Simulation summary

When In substituting for La in LaLuF6 in P2/m (1 in 4) is calculated with DFT (PBEsol), the substitution energy is 6.28 eV.
We ran r2SCAN+D3(BJ)-ATM on a Cu dopant on a Zn site in Mg2O3Zn in P-3m1, No. 164 (1 in every 6 substituted) (remark: doubtful: it includes the strain energy of another functional's geometry) and found that its substitution energy is 2.13 eV.
When a C dopant on a N site in w-BN (1 in every 18 substituted) is calculated with MACE-MPA-0 (machine-learned potential), the substitution energy is 2.92 eV.
We ran DFT (PBE) on a Pt dopant on a Ni site in NiSi in Pmmn, No. 59 (1 in every 16 substituted) (remark: doubtful: it includes the strain energy of another functional's geometry) and found that its substitution energy is -0.02 eV.
When a vanadium dopant on a Ti site (site 2 of 3) in C2SiTi in P3m1, No. 156 (1 in every 12 substituted) is calculated with DFT (PBEsol), the substitution energy is 0.69 eV.
When a Na dopant on a Zr site in ordered Zr0.25Ti0.75Si in Pm, No. 6 (biaxially strained by -2.4% in the ordered crystal's own (100) plane, 1 out of 4) is calculated with r2SCAN+D3(BJ) (remark: doubtful: it includes the strain energy of another functional's geometry), the substitution energy is 3.59 eV.
When a F dopant on an O site in CuO in P42/mmc, No. 131 (1 in every 16 substituted) is calculated with SevenNet-l3i5 (machine-learned potential), the substitution energy is -0.73 eV.
When an In dopant on an Al site in zinc-blende AlP (1 in every 16 substituted) is calculated with r2SCAN meta-GGA (remark: doubtful: it includes the strain energy of another functional's geometry), the substitution energy is 0.84 eV.